At the GFN1-xTB (tight binding) level, TaSi5C6 (space group P3m1) shows a V/N of 12 Å³ per atom.
According to GFN1-xTB (tight binding), Pb2SeTe (space group Pm) (-3% biaxial strain in the (010) plane) has a V/N of 27 Å³ per atom.